β-Si3N4, substitutional P on the N site (P_N), N site with 3 Si ligands, mean bond length 1.74 Å, net spin moment 1 μB when the charge is -1 and 0 μB when it is -2, metastable geometry at charge -2 by DD-r2SCAN (remark: one charge is never the lowest (negative U); such values missed their lab check) => emission width at 0 K (hole capture at charge -2) 0.79 eV
Hf0.5Zr0.5O2 (polar orthorhombic, Pca2_1) with La on 6.25% of cation sites and O-site vacancies of which 1.56% of O sites are compensating and 1.56% uncompensated, stress-free, Hf15Zr15La2O62 SQS supercell, one configuration by r2SCAN (remark: not checked against measurements) => lattice constant a 5.291 Å, lattice constant b 5.071 Å, lattice constant c 5.117 Å
bare TiN(100), tricarbonyl(trimethylenemethane)ruthenium adsorbed on a full inhibitor layer of CF3COOH (bound by CF3COOH → C2O2F3* + ½ H2; 5.6 per nm²), 1.78 nm² cell by rev-vdW-DF2//r2SCAN+rVV10 (remark: not checked against measurements; its electronic state is in doubt) => molecular adsorption energy (negative if bound) -0.21 eV
the gas-phase dissociative ionization e⁻ + AlMe2(PH3) → AlMe2⁺ + PH3 + 2 e⁻ by ωB97M-V//ωB97X-D3(BJ) (remark: not checked against measurements) => thermochemical threshold energy at 0 K 6.32 eV
amorphous SiO2 surface bearing 4.1 OH groups per nm², reaction O-SiCl3* + H2O → O-SiCl2(OH)* + HCl (co-reactant's ligand exchange; following O-H* + SiCl4 → O-SiCl3* + HCl; the grafted Si is bonded to one O of the surface), 1.45 nm² simulation cell by RPBE//r2SCAN+rVV10 (remark: r2SCAN+rVV10 missed its lab check on barriers; a higher saddle may lie on the way; one patch of a glass that a learned potential made) => activation barrier (from the adsorbed state) 1.20 eV, transition-state energy (relative to the separated reactants) 0.90 eV, reverse barrier (from the adsorbed products) 1.00 eV
wz-CoO(0001) with 5.7 bridging OH nm⁻², as a model of the native oxide on cobalt, reaction Ru(EtCp)2 → C14H17Ru* + H* (by C-H scission, and then H2O leaves to the gas; Ru(EtCp)2 = bis(ethylcyclopentadienyl)ruthenium) at a full inhibitor layer of aniline (bound by aniline + OH* → C6H6N* + H2O; 3.6 per nm²), less one molecule per cell,, 1.40 nm² slab cell, gas phase at 10 Pa by transition-state theory on r2SCAN+rVV10 (remark: not checked against measurements; an unconfirmed saddle; the reference layer relaxed to a lower form; with estimated vibrations) => Arrhenius activation energy of the reaction from the adsorbed state (250 °C) 1.83 eV, log10 of the prefactor of the reaction from the adsorbed state in s⁻¹ (250 °C) 12.4, log10 of the rate constant of the reaction from the adsorbed state in s⁻¹ (250 °C) -5.2, log10 of the reaction probability per collision (250 °C) -20.1
aqueous-phase hydrolysis of the In-P linkage by water in the InCl2(H2O)-PH2 cluster representing InP, hydrolytic cleavage in neat water with 3 additional explicit waters by PBE0-D3(BJ)/SMD//B3LYP-D4 (remark: this method missed its lab check; the change with temperature is unreliable; the metal has fewer neighbors than in many solids, so may react far more easily than its film; the metal may hold too few waters; ωB97M-V's barriers on metals are below measured ones) => log10 of the Eyring rate per bond in s⁻¹ (80 °C, in pure water) 1.6, log10 of the Eyring rate per bond in s⁻¹ (160 °C, in pure water) 2.0
AlN, substitutional Y on the Al site (Y_Al), lowest formation energy configuration for each q by HSEsol (remark: not checked against measurements) => lowest principal value of the elastic dipole (positive if it expands the crystal) (charge 0) 13.0 eV, middle principal value of the elastic dipole (positive if it expands the crystal) (charge 0) 18.4 eV, highest principal value of the elastic dipole (positive if it expands the crystal) (charge 0) 18.4 eV
gaseous Al(OH) by ωB97M-V//PBE0-D3(BJ) => ground-state spin multiplicity 1
diamond (C), As-Mg pair (As_C–Mg_C), lowest formation energy configuration for each q by HSE06 => transition level above valence band (0/-1) 3.26 eV, pressure coefficient of the transition level's height above the valence band (0/-1) 8 meV/GPa, pressure coefficient of the transition level's depth below the conduction band (0/-1) -3 meV/GPa
non-crystalline InGaZnO4, In atom (bonded to 6 O; 2.68 Å from the defect) at interstitial H (charge -1; as a hydroxyl; nearest metals Ga at 2.5 Å, Ga at 2.7 Å, In at 2.7 Å, Zn at 2.7 Å and Ga at 2.8 Å) by LAK on r2SCAN geometries (remark: such values missed their lab check, which had only other elements; a learned potential made the glass; it may ionize in a larger cell; metals trap two of the electrons, and in HSE06 such forms are almost never as stable as charge +1; includes a lasting rearrangement of the glass) => quadrupole coupling C_Q of ¹¹⁵In 140 MHz
monoclinic P21/c Hf0.5Zr0.5O2, epitaxially strained to the (011) plane of the polar phase at -1% biaxial strain, in its own lowest-energy orientation, single Hf16Zr16O64 SQS by r2SCAN+rVV10 => mean Bader charge of Hf 2.73 e, mean Bader charge of Zr 2.69 e, mean Bader charge of O -1.36 e